ordered In$_{0.25}$Ga$_{0.75}$S (R3m), external pressure of 8 GPa / MS0 / electron effective mass: 0.46 mₑ